{"compound": "CoCu3(11-20)", "space_group": "#166", "system": "7.5 Å thin film", "method": "DFT (PBEsol)", "surface energy σ [J/m^2]": 2.15}